Cu3In [I4/mmm], Pd replacing Cu (site 2 of 2), 1 in every 24 substituted
functional: PET-OMAD-S (machine-learned potential)
ΔE_sub: -0.86 eV

La8Ag2Al [C2/m], (110)-oriented surface, 4.9 Å thick
functional: HSE
work function Φ: 2.82 eV

HfZrCrMn3 [R3m]
functional: SevenNet-0 (machine-learned potential)
average volume per atom: 14.5 A^3/atom

Ir2Pt, film with its surfaces parallel to the (010) planes, roughly 12 Å in thickness, outermost Ir sites occupied by Cu
functional: HSE
theoretical VBM–CBM gap: 0.00 eV

molybdenum mononitride [P3m1], Nb replacing Mo, 1 in every 18 substituted
functional: r²SCAN
N(E) within ~0.4 eV of EF: 0.534 states/eV per atom

Sr3CaZn2 [P4mm], (110) surface, 8.1 Å film
functional: HSE
work function Φ: 2.75 eV

Ga2TeS [P-3m1], sheet, 1 layer
functional: rev-vdW-DF2
hole conductivity effective mass (directional harmonic mean): 0.176 m_e

LaFe2C2 [Fddd], (010)-oriented surface, 6.4 Å thick
functional: r²SCAN
work function Φ: 3.18 eV

MgZnSe2 [Cm], neutral Mg monovacancy (site 2 of 2), +0.8% biaxial strain in the (10-10) plane (cubic {211}), 32-atom supercell
functional: HSE
theoretical widest DOS gap near the Fermi level EF: 2.548 eV
theoretical electronic gap between occupied and empty levels: 0.000 eV

Zn2PN3 [Cmc21], As replacing N (next to 1 P), 1 in every 18 substituted
functional: MS-B86bl
remark: doubtful: it includes the strain energy of another functional's geometry
ΔE_sub: 2.89 eV

calcium nitride chloride [P63/mmc], neutral Cl monovacancy, 32-atom supercell, elemental reference states
functional: MACE-MPA-0 (machine-learned potential)
ΔEf: 4.35 eV

Sc4InC2S [P-6m2]
functional: DFT-LDA
N(E) within ~0.2 eV of EF: 0.398 states/eV per atom

La8Bi2AsP3Te2 [C2/m]
functional: PET-OMAD-S (machine-learned potential)
transverse sound velocity vt of the polycrystalline aggregate: 1.843 km s⁻¹
ΘD (elastic): 196.7 K

GaGeSb [P-3m1], neutral Ge monovacancy, supercell of 24 atoms
functional: GGA-PBEsol
N(E) within ~0.4 eV of EF: 0.290 states/eV per atom

Ag2Cu3Al2 [R3m], neutral C at an interstitial site, 28-atom supercell, elemental reference states
functional: r2SCAN+D3(BJ)-ATM
ΔEf: 1.73 eV

Ta2MoWIr6Co6 [Imm2]
functional: HSE12
theoretical VBM–CBM gap: 0.00 eV